Simulation summary

r2SCAN on r2SCAN+rVV10 geometries predicts that a surface Ta atom (bonded to 5 N, and to O of the adsorbate; 0.3 Å below the adsorbate-free surface's top heavy atom; one of 2 alike) beside intact adsorbed MoO2Cl2 on TaN(100) (cubic, clean, distorted) (at a coverage of 0.65/nm²) (remark: the thin slab distorts; the surface is metastable, as it has a lower form) has an initial-state Bader charge of Ta (no core hole) of 2.11 e and a Bader charge on Ta in the core-hole state, including the charge of the hole of 1.71 e.